{"formula": "Mg8B56C", "sg": "Pmm2, #25", "case": "spin-unpolarized", "xc": "DFT-r2SCAN", "mass density [g cm⁻³]": 2.62, "cohesive energy [eV per atom]": 5.77}
{"formula": "NaCo2Ga3", "sg": "Cmcm, #63", "xc": "DFT-r2SCAN", "mass density [g cm⁻³]": 5.86, "energy relative to competing phases [meV atom⁻¹]": 33, "cohesive energy [eV per atom]": 3.33, "density of states at the Fermi level [per eV per atom]": 0.07}
{"formula": "Tb2Ir2Hg", "sg": "C2/c, #15", "xc": "DFT-PBEsol", "mass density [g cm⁻³]": 14.37, "energy relative to competing phases [meV atom⁻¹]": 63, "density of states at the Fermi level [per eV per atom]": 0.33}
{"formula": "Dy3Ni4Si4", "sg": "Immm, #71", "xc": "DFT-r2SCAN", "mass density [g cm⁻³]": 7.99, "energy relative to competing phases [meV atom⁻¹]": 61, "density of states at the Fermi level [per eV per atom]": 0.55}